First-principles data

Within r2SCAN on HSE06 geometries, a defect pair of a germanium substitutional and a zinc substitutional in Si (charge 0, spin 1, about Cs symmetry, nucleus: Si with 4 Si at 2.36 Å, 3.83 Å from the atom with the most spin, mean of 2 alike) (remark: the ground state is unsure) is found to have a Voronoi atomic spin population ρ of 0.034 electrons.